{"compound": "ZnGdPtGe2", "space_group": "I-4m2, no. 119", "method": "HSE06", "volume [Å³/atom]": 18}
{"compound": "Ba3OSe2", "space_group": "P-3m1, no. 164", "method": "MACE-MPA-0 (machine-learned potential)", "volume [Å³/atom]": 32}